Computed values

formula  space group  functional  result
Bi₄GeS₇  P3̄m1, trigonal  r²SCAN+D4  D_calc 6.19 g/cm³; decomposition energy (negative if stable) 55 meV atom⁻¹
HfZrGe4  Amm2  DFT-r2SCAN  D_calc 8.61 g/cm³; decomposition energy (negative if stable) -1 meV atom⁻¹; cohesion energy 5.15 eV/atom; density of states at the Fermi energy 0.27 per eV per atom